Crystal & Space group & Case & Functional & Result & lab value \\
\hline
Cd₆Se₅Te & Cm & (010) in-plane biaxial strain of +0.75% & r2SCAN & elastic strain energy 0.599 meV/atom; half-trace of the in-plane stress tensor (compression negative) 0.525 GPa & - \\
Pb2FeNbO6 & Pmm2 & spins alternating (100) planes & PBEsol & ρ 8.296 g/cm³; average distance from each atom to its closest neighbor 1.995 Å & PbNb0.5Fe0.5O3 (alloy, rhombohedral perovskite, R3m): density = 8.47 g/cm³ (ceramic, 298 K, X-ray density, X-ray diffraction) \\